Calculated properties

When gaseous ClOF⁺ (doublet, cation of: fluorooxochlorine) is calculated with ωB97X-D3(BJ), the internuclear separation R(Cl–O) is 1.433 angstrom, the internuclear separation R(Cl–F) is 1.552 angstrom and the F–Cl–O angle is 110 deg.